First-principles data

compound, space group, experiment, theory, energy of formation [eV/atom]
IrAsSe, "P213, #198", -, r2SCAN+rVV10, -0.62
calcium platinum oxide (Ca2PtO4), "Cmmm, #65", -, r2SCAN, -2.21
Be2P2Se6, "R-3, #148", -, r2SCAN+rVV10, -0.30
titanium silver oxide (Ti4Ag3O), "P-3m1, #164", -, r2SCAN, -0.70
barium silver selenide (BaAg2Se2), "I4/mmm, #139", -, r2SCAN+rVV10, -1.04
thulium oxyselenide, "P-3m1, #164", -, r2SCAN, -3.48
KHf4CN4, R-3m, -, r2SCAN, -1.59
Ag-Al compound AgAl, "P213, #198", -, r2SCAN, 0.02
cesium lithium yttrium chloride, "P-3m1, #164", -, r2SCAN+rVV10, -2.51
scandium phosphide (Sc7P3), "P63mc, #186", -, r2SCAN, -1.06
NaInS2, I-42d, -, r2SCAN, -1.07
uranium iron antimonide (U3Fe3Sb4), "I-43d, #220", -, PBEsol, -0.26
barium gold gallium hydride (BaAuGaH4), "P63mc, #186", -, r2SCAN, -0.29
Cs2CaSiO4, "Cmc21, #36", -, r2SCAN, -2.65
wurtzite lithium bromide, -, "LiBr (NaCl type, Fm-3m): formation enthalpy = -83.9 kcal/mol (298 K)", r2SCAN+rVV10, -1.72
Y2SnSi2, P4/mbm, -, r2SCAN, -0.70